First-principles data

r²SCAN+rVV10 run on bare In0.5Ga0.5As(110), etch step *GaBr2 + HBr(g) → *GaBr2-Br + H (on 1 As), where Br is shared with In (HBr splitting its H-Br bond; once the site has reacted with 2 HBr), 1.46 nm² cell (remark: the alloy is an ordered stand-in) finished: length of the newly formed Ga–Br bond in the product = 2.45 Å